Calculated properties

amorphous InGaZnO₄, O atom (bonded to 4 In at 2.09 to 2.20 Å), sample 2, generated by quenching, no defect introduced; r2SCAN meta-GGA (remark: such values missed their lab check; a learned potential made the glass); C_Q (e²qQ/h) of ¹⁷O -1.70 MHz; EFG asymmetry parameter η 0.84